According to PET-OMat-S (machine-learned potential), ScAgZn2 in Fm-3m has a formation energy of -0.29 eV/atom.

According to DFT (LDA), Rb2ZrBr3Cl3 in Fmm2 (remark: doubtful: it includes the strain energy of another functional's geometry) has a formation energy of -2.02 eV/atom.